Crystal	Space group	System	Method	Remark	Lattice thermal conductivity within one 100 nm grain (a) [W/(m K)]	Lattice thermal conductivity within one 100 nm grain (b) [W/(m K)]	Lattice thermal conductivity within one 100 nm grain (c) [W/(m K)]
MgGeN2	I-42d	at 300 K	r2SCAN	-	25	25	29
Cu2(AsO4)Cl	P2_1/m	at 600 K	r2SCAN	-	1.1	1.5	1.9
MnAlO(PO4)	P2_1/c	at 600 K	r2SCAN+U	-	1.9	2.2	2.5
La2CuSnO6	P2_1/m	at 300 K	r2SCAN	-	2.3	2.6	1.5
BeSnSb2	I-42d	at 300 K	r2SCAN+rVV10	-	6.2	6.2	4.9
Cu2Ti3O8	C2/m	at 300 K	r2SCAN	-	1.9	3.0	2.7
Cu2Si2AsP3	C2	at 300 K	r2SCAN	metallic, and in good metals electrons carry most of the heat; the lattice part leaves out scattering by electrons, so may be too high	5.8	4.2	5.7
Ca2Pd3O8	R-3m	at 600 K	r2SCAN	-	9.6	9.6	4.8
MgMnInO4	P4_122	at 300 K	r2SCAN+U	-	5.5	5.5	4.4
Na4Ag2AsP	Amm2	at 300 K	r2SCAN	-	1.4	0.98	1.0
Sr2MgBi2	Cmc21	at 600 K	r2SCAN+rVV10	-	0.78	0.49	0.56
TlCoPaS3	Cmcm	at 300 K	r2SCAN	metallic, and in good metals electrons carry most of the heat; the lattice part leaves out scattering by electrons, so may be too high	0.92	0.22	1.2
Nd3Si2O8Cl	Pnma	at 600 K	r2SCAN	-	2.1	1.6	1.9
1:2 ordered perovskite Ba3ZnTa2O9	-	at 300 K	r2SCAN	-	4.0	4.0	3.2
FeVSbO6	P42nm	at 300 K	r2SCAN+U	-	8.4	8.4	8.7
BiSeI	Pnma	at 300 K	r2SCAN+rVV10	-	0.30	1.8	0.37